1. Li2HgB2 (space group P63/mmc): r2SCAN+rVV10 formation energy -0.21 eV/atom
2. CH2ClF (space group P21, monoclinic): rev-vdW-DF2 formation energy -0.64 eV/atom
3. Li5BiO5 (space group P-1, triclinic): HSE06 formation energy -1.65 eV/atom
4. CsCuMnTe2 (space group I-4m2, tetragonal): r2SCAN+rVV10 formation energy -0.76 eV/atom
5. TiP2 (space group Pnma, orthorhombic): r²SCAN formation energy -0.88 eV/atom
6. URh2Pd (space group P4/mmm, tetragonal): r²SCAN formation energy -0.65 eV/atom
7. Bi3CdO5I (space group P21, monoclinic): r2SCAN+D4 formation energy -1.21 eV/atom
8. BaAu2Se2 (space group I41/amd, tetragonal): r²SCAN formation energy -1.02 eV/atom
9. ErNb4C5 (space group P63/mmc, hexagonal): r²SCAN formation energy -0.59 eV/atom
10. NbAs2S2 (space group P3m1, trigonal): r2SCAN+D3 formation energy -0.71 eV/atom
11. Ca2Pt2In (space group C2/c, monoclinic): r²SCAN formation energy -0.99 eV/atom
12. LuMg2Ni (space group Fm-3m, cubic): PBEsol formation energy 0.11 eV/atom
13. BaB2O4 (space group C2, monoclinic): r2SCAN+rVV10 formation energy -2.91 eV/atom
14. BaTeF6 (space group Fdd2): r²SCAN formation energy -3.02 eV/atom
15. LiHF2 (space group R-3m, rhombohedral): vdW-DF-cx formation energy -2.35 eV/atom; vs experiment: formation enthalpy = -225.22 kcal/mol (298 K)
16. Bi2ScGaO6 (space group R3, rhombohedral): HSE06 formation energy -1.93 eV/atom